β-Si₃N₄(0001) covered with NH₂ (6.0 nm⁻²) and NH (6.0 nm⁻²), band of the symmetric Si-N stretch of NH bonded to two Si (mixed with the motion of the slab's own bonds; one mode per cell) at the reacting site after the step N-H* + SiCl4 → N-SiCl3* + HCl, 1.5 nm² surface cell by r2SCAN+rVV10 (remark: not checked against measurements; the product may have lower forms; less sure, as it couples to atoms that were held) => out-of-plane IR intensity per cell 8.8 km/mol
Ni(tmeda)Cl2 adsorbed on Ni/Si-terminated NiSi(111) precovered with 2.6 N(CH3)2 per nm², 1.54 nm² cell, tmeda: tetramethylethylenediamine by rev-vdW-DF2 (remark: this method missed its lab check on clean surfaces; an adsorbed state may be short-lived; it may split as it lands; it binds differently on the clean surface) => change in adsorbate binding energy from the clean surface (positive = weakened, negative = strengthened) 1.36 eV
Si(001)/SiO₂/ZrO₂ stack, O atom (bonded to 2 Si at 1.65 to 1.66 Å with an angle of 144°; 6.9 Å from the defect's centre; 0.1 Å into the Si from the Si/SiO2 interface at the channel's upper face) at interstitial H (charge -1; 2.7 Å into the amorphous SiO2 from the SiO2/ZrO2 interface nearest the channel's upper face) in a stack by HSE (remark: one small model of the interface) => net charge on O from ground-state IAO population analysis -0.89 e
Ga-Zn-O in the amorphous phase (Ga:Zn at. ratio 1:1), O atom (bonded to 1 Ga and 3 Zn; 2.61 Å from the defect) at an O vacancy with one H 2.5 Å away (charge -1; as H on metal; the missing O was bonded to 1 Ga and 2 Zn; the metals nearest to the vacant site are Ga at 1.6 Å, Zn at 1.7 Å, Zn at 2.2 Å, Ga at 2.9 Å and Ga at 3.3 Å) by HSE06 on r2SCAN geometries (remark: such values missed their lab check; a learned potential made the glass; metals trap two of the electrons) => ¹⁷O NMR quadrupolar coupling parameter C_Q 3.34 MHz
near-interface Si-O bond (regular, non-defective) in SiO₂ on polar-face 4H-SiC, structural model 3, 0.2 Å into the amorphous SiO2 from interface 1, the Si face, (0001), of 4H-SiC against SiO2, total charge 0, reaction: Si-O + H2O → Si-OH + H-O by RPBE (remark: one path at one site in one model; not checked against measurements) => E_IS relative to neutral site + H₂O(g) 0.43 eV, energy of the reaction-path end point relative to the neutral site and H₂O at infinite separation 0.10 eV
amorphous Ru54W36N10, melt-quenched, atoms at rest by PBEsol + Kubo-Greenwood (remark: the same calculation in r2SCAN missed its lab check on glasses; not fully relaxed; a learned potential made the glass) => residual electrical resistivity 126 μΩ·cm
m-ZrO₂, Co dopant on a Zr site, charge -2, spin 3/2, about C1 symmetry, nucleus: Co with 6 O at 2.06 to 2.32 Å, part of the defect and with the most spin by r2SCAN on HSE06 geometries => spin-up minus spin-down electron count in the atom's Voronoi cell 2.706 electrons
bare (0001)-oriented Ru, band of the skeletal bend at Ru bonded to C and 9 Ru (mixed with the skeletal bend at CH bonded to two C, Pt and Ru; skeletal bend at C bonded to three C and Pt; one mode per cell) at the reacting site after the step Pt(MeCp)Me3 → C9H15Pt* + H* (Pt(MeCp)Me3 dissociates at a C-H bond of the ring's methyl), 1.0 nm² surface cell by r2SCAN+rVV10 (remark: not checked against measurements; the product may have lower forms) => out-of-plane IR intensity per cell 3.4 km/mol
wurtzite GaN [P63mc], Cd on Ga's site next to S on N's site, charge +1, spin 1/2, about C1 symmetry, nucleus: Ga with 4 N at 1.94 Å, 1.94 Å from the atom with the most spin by HSE (remark: the isotropic part lacks core polarization) => ⁶⁹Ga principal hyperfine coupling constant (smallest in magnitude) -93.8 MHz, ⁶⁹Ga A-tensor eigenvalue of intermediate magnitude -98.4 MHz, gallium-69 hyperfine parameter along the principal axis of strongest coupling -99.1 MHz
hexagonal TaN [P6̄m2], vacancy-mediated Fe diffusion, occupying the Ta lattice site, associated with a missing Ta atom by RPBE on r2SCAN geometries (remark: the same calculation in r2SCAN missed its lab check) => Q at fixed vacancy concentration 2.59 eV
TiN(111), with a full layer of O in the places of the next N, and H on one O in three, Cl atom (in Cl5Si2; bonded to Si; one of 5 alike) of the adsorbed product of the step O-H* + Si2Cl6 → O-Si(SiCl3)Cl2* + HCl (SiCl3 = trichlorosilyl), coverage 1.08 per nm² by r2SCAN ΔSCF on r2SCAN+rVV10 geometries (remark: not checked against measurements; an idealized termination; the product may have lower forms; the hole is probably overscreened in this small cell; a charge-transfer final state, so the main line may lie higher) => Cl 2p3/2 binding energy shift relative to Cl bonded to Si in gas-phase Si₂Cl₆ (work function of the adsorbate-free surface added) -2.35 eV, Cl 2p3/2 BE shift due to final-state effects, referenced to Cl bound to Si in Si₂Cl₆ vapor (WF of the adsorbate-free surface added to the BE) -1.20 eV
the reaction Al(N(CH3)2)(Cp)* → Al(Cp)* + N(CH3)2* on Al-terminated NiAl(100) by r2SCAN+rVV10//rev-vdW-DF2 (remark: the same calculation in rev-vdW-DF2 missed its lab check; an adsorbate's ring lies on the surface, and has nearly left its metal) => forward activation barrier from the adsorbed reactant 1.13 eV
bare Ge(001)-2×1, band of the rock of BH2 bonded to two Ge (mixed with the bend of GeH bonded to B and two Ge; one mode per cell) at the reacting site after the step BH3(g) → BH2* + H* (at the two atoms of one dimer (bare Ge and bare Ge)), 2.6 nm² surface cell by r2SCAN+rVV10 (remark: other bonds also changed, which the equation doesn't show; the product may have lower forms) => band position (harmonic approximation) 584 cm^-1, harmonic frequency with H replaced by D 453 cm^-1
the reaction CH2CHCH2* → CH2CHCH* + H* on Co/Si-terminated CoSi2(110) by r2SCAN+rVV10//rev-vdW-DF2 (remark: the same calculation in rev-vdW-DF2 missed its lab check) => forward activation barrier from the adsorbed reactant 0.62 eV
reaction SiH₄* → SiH₃* + H* on Co/Si-terminated CoSi(100) precovered with 1.9 (Cp) per nm², supercell area of 1.56 nm² by optB88-vdW//rev-vdW-DF2 (remark: the same calculation in rev-vdW-DF2 missed its lab check on clean surfaces' barriers) => forward activation barrier from the adsorbed reactant 0.16 eV, reverse activation barrier from the separately adsorbed products 0.45 eV, E_a,app (from the gas-phase reactant) -0.93 eV
wurtzite GaN with Zn on 25% of the cation sites and Sn on 25% of the cation sites, stress-free, one quasi-random Ga24Zn12Sn12N48 cell, lowest unconstrained path found for polarization reversal in 48 formula units by r2SCAN+rVV10 => V‡ per cation site 25.31 Å3, ratio of lattice constants c/a at the transition state 1.645, calculated band gap (at the transition state) 0.40 eV